Computed values

RPBE on r2SCAN+rVV10 geometries predicts that a lone Sr atom on free-standing trigonal-prismatic (1H) monolayer MoS2 with two O replacing the stacked S pair of one column (remark: not checked against measurements; may not be converged; assumes that the spin changes freely) has a barrier to pass through the sheet from where it lands of 7.32 eV.